With BEEF-vdW, we obtain for a slab model of the (110) surface of Pd-Sn compound PdSn (thickness ≈ 10 Å) (remark: doubtful) a DOS within ~0.2 eV of E$_F$ of 0.360 states/eV per atom.
Calculations on a (001) slab of beta-Mn-type Al$_2$Mo$_3$C (6.8 Å thin film) with r2SCAN meta-GGA yield a DOS within ~0.2 eV of E$_F$ of 0.631 states/eV per atom.
With DFT-LDA, we obtain for the (0001) surface of RhZn2Ga [P63/mmc] (7.9 Å film) (remark: doubtful) a DOS within ~0.2 eV of E$_F$ of 0.438 states/eV per atom.
With DFT (PBEsol), we obtain for the Ru-Ni-Ga compound RuNi$_4$Ga$_5$ [P4/mmm] a DOS within ~0.2 eV of E$_F$ of 0.475 states/eV per atom, a Hill-averaged shear modulus G$_H$ of 64.12 GPa, a VRH Young's modulus of 172.3 GPa, a stiffness matrix element C11 of 224.7 GPa, a stiffness matrix element C12 of 162.4 GPa and a stiffness matrix element C13 of 160.0 GPa.